{"compound": "CsKZn2P2", "space_group": "C2/m", "method": "DFT (r2SCAN)", "cell volume per atom [A^3/atom]": 26.2}
{"compound": "InAl2NP2(100) surface", "space_group": "Imm2", "system": "3.8 Å film", "method": "SevenNet-0 (machine-learned potential)", "surface energy per unit area [J m-2]": 0.56}
{"compound": "FeCoPd4", "space_group": "P4/mmm", "method": "DFT (r2SCAN)", "D(E) averaged from about 0.2 eV below to about 0.2 eV above EF [states/eV per atom]": 0.627, "spin polarisation of the electronic states near the Fermi level [%]": -60.42, "highest spin moment of any atom [μ_B]": 3.290}
{"compound": "Ta4Mo5", "space_group": "I4/mmm", "method": "PET-MAD-S 1.6 (machine-learned potential)", "remark": "without LO-TO splitting", "top zone-centre optical mode [cm⁻¹]": 224}
{"compound": "TiSnTaS6", "space_group": "Cm", "method": "r2SCAN+D3(BJ)", "a-axis length [Å]": 13.16, "b-axis lattice constant [Å]": 3.479, "length of lattice vector c [Å]": 8.466, "density ρ [g cm⁻³]": 4.792, "mean NN distance [Å]": 2.451, "interaxial angle β in the conventional cell [deg]": 105.1}
{"compound": "ThNI (thorium nitride iodide)", "system": "Br substitutional on I (Br(I)) in a sheet, 12.5% Br", "method": "hybrid DFT (HSE06)", "z_max − z_min of the atomic positions [Å]": 6.298, "mean distance between the dopant and its 13 nearest neighbours [Å]": 3.686, "ΔA_atom/A_atom [%]": -0.463}
{"compound": "Ta3VN4", "space_group": "P-6m2", "system": "(11-20) surface, 7.2 Å film", "method": "SevenNet-0+D3(BJ) (machine-learned potential)", "surface energy per unit area [J m-2]": 2.74}
{"compound": "BaCo2Ge2", "space_group": "I4/mmm", "system": "(100) surface, 9.9 Å film", "method": "DFT (r2SCAN)", "work function [eV]": 3.74}
{"compound": "MgLaPd", "space_group": "P-62m", "system": "(10-10) surface, 6.6 Å film", "method": "DFT (r2SCAN)", "mean NN distance [Å]": 2.837, "distance between the top and bottom atomic planes of the slab [Å]": 5.284, "shortest interatomic distance d_min [Å]": 2.689}
{"compound": "δ-gallium selenide", "method": "MACE-MPA-0+D3(BJ) (machine-learned potential)", "formation energy from the elements [eV per atom]": -0.60, "experiment": "GaSe (phase not stated): formation enthalpy = -158.99 kJ/mol (298 K)"}
{"compound": "Ta3W2Mo", "space_group": "P3m1", "method": "PET-OMat-S (machine-learned potential)", "elastic tensor component C44 [GPa]": 70.02, "Hill-averaged Poisson ratio": 0.372, "isotropic aggregate VP [km s⁻¹]": 4.414, "shear sound speed (polycrystalline) [km s⁻¹]": 1.995, "ΘD (elastic) [K]": 260.5}
{"compound": "TiMo3STe7", "space_group": "Pm", "system": "Cl substitutional on Te (Cl(Te)) (site 1 of 7), 1 in 14", "method": "r2SCAN+rVV10", "substitution energy [eV]": -0.38}
{"compound": "6R-TaSe2", "space_group": "R3m", "system": "Pt substituting for Ta (site 1 of 2), 1 in 8", "method": "optPBE-vdW", "D(E) averaged from about 0.4 eV below to about 0.4 eV above EF [states/eV per atom]": 0.531}
{"compound": "Hf3Ti2C2N3", "space_group": "Imm2", "method": "PET-OMat-S (machine-learned potential)", "formation energy from the elements [eV per atom]": -1.48}
{"compound": "ordered Mo0.25W0.75Rh2", "space_group": "Cm", "method": "DFT-PBEsol", "formation energy from the elements [eV per atom]": -0.27}
{"compound": "SnCoGe(110) surface", "space_group": "F-43m", "system": "10.4 Å film", "method": "hybrid DFT (HSE06)", "remark": "doubtful: it includes the strain energy of another functional's geometry", "surface energy per unit area [J m-2]": 1.09}